At the r2SCAN with semicore states level, a Zn atom (bonded to 4 O at 1.94 to 2.09 Å) in amorphous InGaZnO_x (In/Ga/Zn molar ratio 10/1/1) (defect-free, quenched sample 7) (remark: such values missed their lab check; a learned potential made the glass) shows a quadrupole coupling C_Q of ⁶⁷Zn of -19.1 MHz.

At the PBEsol on r2SCAN geometries level, one impact of a neutral 25 eV He atom on bare W(100) surface (incident along the normal, on a line that passes 1.86 Å from W at the top and 1.91 Å from W at the top, slab at 0 K) (remark: not checked against measurements; one trajectory, not a mean) shows a lasting energy change (of the relaxed slab holding the He and whatever left it, at rest, over the untouched slab and the free projectile) of 5.86 eV.